DFT results

Formula  Symmetry  Case  Method  Remark  Result
orthorhombic Ga2GeO5  Pnnm  -  HISS  -  calculated widest DOS gap near the Fermi level EF 5.776 eV; calculated energy gap between occupied and unoccupied states 5.776 eV
Sn2Ge5Si9  P1  Sb substituting for Sn (next to 2 Ge and 2 Si), 1 in 4  r²SCAN  -  calculated widest DOS gap near the Fermi level EF 0.545 eV; calculated energy gap between occupied and unoccupied states 0.000 eV
rhombohedral Ba2AgO6I  R-3  neutral barium vacancy defect, 40-atom cell  HSE06  doubtful: the moment doesn't fit the electron count, so bands are partly filled on this k-mesh  calculated widest DOS gap near the Fermi level EF 1.567 eV; calculated energy gap between occupied and unoccupied states 0.000 eV; total spin magnetic moment of the cell 0.750 μ_B; largest local magnetic moment (spin contribution) 0.201 μ_B
trigonal CsCaInBr6  P312  potassium-for-cesium substitution, 1 in 6  HSE06  -  calculated widest DOS gap near the Fermi level EF 4.079 eV; calculated energy gap between occupied and unoccupied states 4.079 eV
orthorhombic arsenic pentaselenide  Fdd2  -  LDA  -  calculated widest DOS gap near the Fermi level EF 1.780 eV; calculated energy gap between occupied and unoccupied states 1.780 eV
NaGaGeO4  I-4  -  HSE06  -  calculated widest DOS gap near the Fermi level EF 5.202 eV; calculated energy gap between occupied and unoccupied states 5.202 eV
orthorhombic SrCuInS3  Cmcm  bromine-for-sulfur substitution (5-fold site), 1 in 18  r²SCAN  -  calculated widest DOS gap near the Fermi level EF 0.673 eV; calculated energy gap between occupied and unoccupied states 0.000 eV
As4S3Te3  -  P substituting for Te (6-fold site) in a sheet, 1 in 6  PBEsol+D3(BJ)  -  calculated widest DOS gap near the Fermi level EF 0.731 eV; calculated energy gap between occupied and unoccupied states 0.000 eV
monoclinic NaAgV2O4F4  P2/c  zinc-for-silver substitution, 1 in 4  r²SCAN  -  calculated widest DOS gap near the Fermi level EF 1.403 eV; calculated energy gap between occupied and unoccupied states 0.044 eV
monoclinic Ga4P2AsSb  Pm  -  HSE06  -  calculated widest DOS gap near the Fermi level EF 0.674 eV; calculated energy gap between occupied and unoccupied states 0.674 eV
orthorhombic Sc2InAl2N5  Imm2  neutral scandium-on-aluminum antisite defect (site 1 of 2), 50-atom cell  BLYP  -  calculated widest DOS gap near the Fermi level EF 1.347 eV; calculated energy gap between occupied and unoccupied states 1.347 eV
rhombohedral cesium tribromide  R-3m  selenium-for-bromine substitution (2-fold site), 1 in 24  HSE06  doubtful  calculated widest DOS gap near the Fermi level EF 1.268 eV; calculated energy gap between occupied and unoccupied states 1.268 eV